Simulation summary

nickel vanadium telluride NiVTe [P-3m1, trigonal] by r²SCAN+SOC → MAE per unit volume 0.14 MJ/m³, magnetic anisotropy energy (MAE) 0.048 meV per magnetic atom
nickel cobalt oxide NiCo$_5$O$_{12}$ [P-1, triclinic] by r²SCAN+U+rVV10 → ∂E$_g$/∂p -37.9 meV/GPa, calculated hydrostatic deformation potential of the gap (dE_g/dlnV) 1.76 eV, log-log slope of magnetic moment versus volume 0.26, modulus of hydrostatic compression 46.3 GPa
intermetallic MgAg$_6$Ga [P4/mmm, tetragonal] by r2SCAN → bulk modulus B$_0$ 94 GPa
scandium ruthenium boride ScRuB$_2$ [Pnma, orthorhombic] by r2SCAN → mean atoms-in-molecules (AIM) basin volume for Sc 9.9 Å^3, mean atoms-in-molecules (AIM) basin volume for Ru 16.7 Å^3, mean atoms-in-molecules (AIM) basin volume for B 9.1 Å^3
scandium copper silicide ScCuSi$_3$ [P2/m, monoclinic] by r2SCAN → elastic modulus c$_{11}$ 174 GPa, elastic modulus c$_{12}$ 63.6 GPa, elastic modulus c$_{13}$ 67.6 GPa, elastic modulus c$_{22}$ 177 GPa, elastic modulus c$_{23}$ 78.4 GPa, elastic modulus c$_{33}$ 257 GPa
BiAlGeO$_5$ [Pbam, orthorhombic] by r2SCAN → b-axis hole effective mass 1.1 m₀, c-axis hole effective mass 1.2 m₀, a-axis hole effective mass 1.9 m₀
C14H18Cl2HgN2 [P-4b2] by r²SCAN+rVV10 → calculated energy gap 3.07 eV
Ti$_6$SiBi$_2$ [P-62m, hexagonal] by r2SCAN → calculated E$_g$^SOC 0.00 eV
magnesium gallium nitride Mg$_3$GaN [Pm-3m, cubic] by r2SCAN → Ga 4s projected DOS at the Fermi level (states/eV per Ga atom) 0.041, Ga 4p projected DOS at the Fermi level (states/eV per Ga atom) 0.88, N 2p projected DOS at the Fermi level (states/eV per N atom) 0.25
Y2ScIn3 [P4/mmm] by r2SCAN → resistivity × MFP, worst axis 33.5 ×10⁻¹⁶ Ω m²
intermetallic SrPd$_2$Ag$_4$ [I4/mmm, tetragonal] by r2SCAN → CIELAB lightness L* 80, a* value 2, b* 8, CIELAB chroma 8
yttrium scandium sulfide Y$_4$ScS$_5$ [I4/mmm, tetragonal] by r2SCAN → 4d-projected electron count per Y site in the occupied bands 2.2, 3d-projected electron count per Sc site in the occupied bands 1.9, Sc 3d-band center vs. E$_F$ (occupied states) -3.12 eV, 3p-projected electron count per S site in the occupied bands 4.7, S 3p-band center vs. E$_F$ (occupied states) -5.59 eV
lanthanum palladium iridium oxide LaPdIrO$_6$ [P-31c, trigonal] by r²SCAN shifted to the HSE06 gap → refractive index at 589 nm (E ⊥ c) 3.14, refractive index along the c axis at 589 nm 2.47
lanthanum nickel silicide LaNi$_9$Si$_4$ [I4/mcm, tetragonal] by r2SCAN → lanthanum electric field gradient (V$_{zz}$) 0.79 ×10²¹ V/m², La quadrupolar asymmetry parameter η$_Q$ 0.00, magnitude of the La quadrupole coupling constant 3.94 MHz, highest ν$_{NQR}$(La) 0.844 MHz, silicon electric field gradient (V$_{zz}$) -1.57 ×10²¹ V/m², Si quadrupolar asymmetry parameter η$_Q$ 0.76
BaPdPtIn2 [P4/nmm] by r2SCAN → σ$_{abs}$/V for a small spherical nanoparticle in water at λ = 400–700 nm 29 μm²/μm³, σ$_{abs}$/V for a small spherical nanoparticle in water at λ = 700–1350 nm 5.6 μm²/μm³
RbGeH$_2$ [C2, monoclinic] by r²SCAN+rVV10 → 4p-projected electron count per Rb site in the occupied bands 6.0, DOS-weighted average of E − E$_{VBM}$ over occupied Rb 4p states -11.26 eV, 4s-projected electron count per Ge site in the occupied bands 1.5, DOS-weighted average of E − E$_{VBM}$ over occupied Ge 4s states -7.22 eV, 4p-projected electron count per Ge site in the occupied bands 3.0, DOS-weighted average of E − E$_{VBM}$ over occupied Ge 4p states -1.92 eV